DFT results

Re substituting for Mo at the Σ3 (111)[1-10] symmetric tilt grain boundary in bcc Mo, GB coverage: 1 Re/(0.17 nm²), loading: tension along the GB normal, T: 0 K, lateral lattice: fixed, bicrystal: 30 sites, min. width: 4.5 Å, GB spacing: 14 Å, strain reference: clean bicrystal length | DFT (r2SCAN) (remark: not fully relaxed) | r_void (largest void, to the closest nucleus) at 21% applied strain: 2.9 Å | largest lateral slip between neighbouring atoms (at 21% strain): 0.2 Å
melt-quenched amorphous InGaZnO4 (quench rate 3 K/ps), O atom (bonded to 1 In, 1 Ga and 1 Zn; 3.63 Å from the defect) at an O vacancy holding one H (charge +1; as H on metal; the missing O was bonded to 1 In, 1 Ga and 1 Zn; nearest metals In at 1.7 Å, Ga at 2.1 Å, Zn at 2.2 Å, Zn at 2.8 Å and Ga at 3.0 Å) | DFT (r2SCAN) (remark: such values missed their lab check; a learned potential made the glass) | C_Q(¹⁷O): 4.97 MHz | asymmetry parameter of the nuclear quadrupole interaction: 0.23
zinc-blende SiC, point defect C_i, 3C polytype, charge 0, spin 1, about D2d symmetry, nucleus: Si with 4 C at 1.87 to 1.89 Å, 7.33 Å from the atom with the most spin, mean of 8 alike | hybrid DFT (HSE06) | Voronoi spin population of the atom: 0.002 electrons | local s-channel spin population (PAW-sphere projection): 0.001 electrons
HCHO on α-cristobalite SiO2(101) with 2.4 trimethylsiloxy and 2.4 OH groups per nm², coverage 0.61 per nm², reacted: C2H5O (with CH3 from the surface, on Si) | RPBE-D3//r²SCAN+rVV10 (remark: not checked against measurements; one of several forms of this termination; other products may be lower) | adsorption energy of the reacted state relative to the gas-phase molecule (negative if exothermic): -2.00 eV
clean c-TaN(100) with a distorted structure, reacted SiMe3(NHSiMe3) (split into C3H10NSi (on Ta) and C3H9Si (on Ta)), surface concentration Γ = 0.65 nm⁻² | r²SCAN on r²SCAN+rVV10 geometries (remark: the thin slab distorts; the surface is metastable, as it has a lower form; other products may be lower) | work function Φ of the adsorbate/substrate system: 3.23 eV
clean TiN(100) slab, C atom (bonded to 3 H and C; one of 2 alike) of intact adsorbed iPrOH, surface concentration Γ = 0.86 nm⁻² | r²SCAN on r²SCAN+rVV10 geometries (remark: the hole is probably overscreened in this small cell) | net Bader charge of the core-ionized carbon atom, core-hole charge included: -1.16 e | ΔN_Bader of the adsorbate (core-hole state minus ground state, overestimates charge transfer): 0.59
(CH3)3CN(ads) → CH3C(CH2)(CH3)N(ads) + H(ads) on hexagonal MoSi2(10-11) (Si termination) | r²SCAN+rVV10//rev-vdW-DF2 (remark: the same calculation in rev-vdW-DF2 missed its lab check; the surface itself rearranges) | activation energy from the adsorbed reactant: 1.76 eV
amorphous In-Ga-Zn-O (In:Ga:Zn = 1:2:1), O atom (bonded to 1 Ga and 3 Zn; 3.64 Å from the defect) at an O vacancy holding two H (charge +2; as one H on metal and a hydroxyl; the missing O was bonded to 1 In, 2 Ga and 1 Zn; nearest metals Zn at 1.8 Å, In at 2.0 Å, Ga at 2.4 Å, Ga at 2.8 Å and Ga at 3.2 Å) | LAK on r²SCAN geometries (remark: such values missed their lab check; a learned potential made the glass; includes a lasting rearrangement of the glass; the sign means little, as η is near 1) | C_Q(¹⁷O): -1.65 MHz
vacuum-separated ZrO2 (001) slab containing 12 cation planes and constructed from the tetragonal structure (space group P42/nmc), indices in the a, b, c = 3.6, 3.6, 5.2 Å setting, adsorbate-free | one-shot HSE06 on r²SCAN+rVV10 orbitals and geometries (remark: not checked against measurements) | surface energy per unit area (mean of both faces): 1.27 J m⁻² | energy difference E − Em (m: bulk monoclinic P21/c phase): 267.3 meV per cation | E_rel of the parent crystal (reference: bulk monoclinic P21/c): 96.6 meV per cation
Si dangling bond back-bonded to three N atoms near the interface of Si3N4 on the polar faces of Al0.25Ga0.75N, 5.1 Å into the amorphous Si3N4 from interface 2, the N face, (000-1), of Al0.25Ga0.75N against Si3N4, total charge +1, reaction: Si-H + H on an anion → bare Si + H2 | hybrid DFT (HSE06) (remark: one path at one site in one model; the H2 is bound to the site; not checked against measurements) | energy of the transition state measured from the separated neutral dangling bond, H2 gas molecule and hole at the top of the Al0.25Ga0.75N valence band: -1.54 eV | energy of the final configuration relative to an isolated uncharged dangling bond, H2 in vacuum and a hole at the valence-band maximum of Al0.25Ga0.75N: -2.12 eV
reaction SiOI(g) → SiI(g) + O(g) | PBE0-D3(BJ)//ωB97X-D3(BJ) (remark: not checked against measurements) | bond dissociation energy at 0 K: 5.51 eV
hexagonal close-packed Ti | TASK (remark: not checked against measurements; the lattice has imaginary phonons at 295 K in one or more functionals) | combined area of the spin-up and spin-down Fermi surfaces: 24.8 Å⁻² | Fermi velocity averaged over the Fermi surface: 4.06 ×10⁵ m/s | electronic density of states at the Fermi energy, N(EF): 0.688 states/(eV atom)
the reaction cyclo[CH(SiH2)CHCHCHCH]* → (Cp)* + SiH2* on Co/Si-terminated CoSi(100) | r²SCAN+rVV10//rev-vdW-DF2 (remark: the same calculation in rev-vdW-DF2 missed its lab check; the slab's lower magnetic state isn't used) | activation energy from the adsorbed reactant: 0.88 eV
substitutional S at a site 4.6 Å below the Ta(110) surface | r²SCAN+rVV10 on rescaled rev-vdW-DF2 geometries (remark: the same calculation in rev-vdW-DF2 missed its lab check on pure metals) | S_Ta defect formation energy with chemical potentials from gas-phase H2S minus H2 for S and the elemental solid for Ta: 0.18 eV
an intermediate of the gas-phase ligand exchange CoCp(CO)2 + AlH3 → CoH(CO)2 + AlH2Cp, singlet, with both the old and the new bonds | ωB97X-D3(BJ) | Co-C bond length (bond that breaks during the reaction): 2.22 Å | cobalt-carbon bond order from Mayer analysis for the bond that the reaction breaks: 0.78 | Al-H bond length (bond that breaks during the reaction): 1.73 Å | aluminum-hydrogen bond order from Mayer analysis for the bond that the reaction breaks: 0.40 | separation of the cobalt and hydrogen atoms between which the reaction forms a bond: 1.56 Å | MBO(Co–H) for the bond formed during the reaction: 0.52
bare Ru(0001), C atom (bonded to 3 H and O) of intact adsorbed MeOH, coverage 0.99 per nm² | r²SCAN ΔSCF on r²SCAN+rVV10 geometries | EB(C 1s) (EF = 0, calibrated to one experimental line): 286.24 eV
gas-phase dissociative electron attachment e⁻ + Al(iPr)2 → Al(iPr) + iPr⁻ | B2GP-PLYP-D3(BJ)//ωB97X-D3(BJ) (remark: not checked against measurements) | 0 K thermochemical threshold energy: 1.79 eV
pair of neutral Li and Re atoms in vacuum, for the lowest-energy unrestricted determinant found | scalar-relativistic CCSD(T) (remark: unlike r2SCAN's) | number of unpaired electrons (nα − nβ) at r = 0.3 Å: 2 | number of unpaired electrons (nα − nβ) at r = 0.35 Å: 2 | number of unpaired electrons (nα − nβ) at r = 0.4 Å: 2 | number of unpaired electrons (nα − nβ) at r = 0.45 Å: 2 | number of unpaired electrons (nα − nβ) at r = 0.7 Å: 2 | number of unpaired electrons (nα − nβ) at r = 0.8 Å: 2
wurtzite-structure ZnO with 16.7% of its cation sites occupied by Mg, (0001)-oriented film at -2% biaxial strain, single Zn40Mg8O48 special quasirandom structure | DFT (r2SCAN) (remark: the same calculation in r2SCAN+rVV10 missed its lab check) | electronic dielectric constant in the basal plane: 3.91 | ε∞ (E ∥ c): 4.05
short-circuited Pt(111)/wurtzite Al0.67Sc0.33N(0001)/Pt(111) capacitor, 8 cation planes thick, ordered alloy with zigzag chains of the rarer cation, fcc Pt strained to fit the film, abrupt single-domain model, with 1/3 H added for each outermost cation at its top interface, polarized away from the top interface | PBEsol with a finer k-mesh on r²SCAN+rVV10 geometries (remark: not checked against measurements; includes any change in the interface's reconstruction) | energy change from the stoichiometric interface (relative to H2 at 0 K, uncorrected): -0.60 eV per H added
AlN(0001), with NH2 on three in four of the top Al atoms and NH3 on the rest, trichloro(cyclopentadienyl)hafnium adsorbed, 1.00 nm² cell | ωB97M-V//r²SCAN+rVV10 (remark: not checked against measurements; the polar slab has an unscreened field) | adsorption energy for molecular (undissociated) adsorption, negative if favourable: -0.75 eV
gaseous SnCl2(OEt), name: dichloro(ethoxo)tin | ωB97M-V//ωB97X-D3(BJ) (remark: not checked against measurements; the ion is at best metastable) | adiabatic ionisation energy: 8.21 eV
otherwise unpassivated Si(001)-(2×1), reaction GeH2* → GeH* + H* (decomposition of an adsorbed fragment; the group's H moves to a surface Si atom that is two bonds from its site) bridging the two atoms of one dimer (Si and Si), 2.36 nm² simulation cell | transition-state theory on RPBE//r²SCAN+rVV10 (remark: r2SCAN+rVV10 missed its lab check on barriers; the path was followed in a higher electronic state) | log10 of k in 1/s for the activated step at a temperature of 400 °C: 7.9 | log10 of k in 1/s for the activated step at a temperature of 600 °C: 9.1 | log10 of k in 1/s for the activated step at a temperature of 800 °C: 9.8 | log10 of k in 1/s for the activated step at a temperature of 1000 °C: 10.3
one molecule of CO on a suspended single-layer h-BN nanosheet with a V6 pore (one hexagon removed) whose 6 edge atoms are each decorated with one H, at the top of the permeation barrier | HSE06-D3(BJ) on r²SCAN+rVV10 geometries | calculated band gap at Γ for a periodic sheet of 72 atoms: 4.65 eV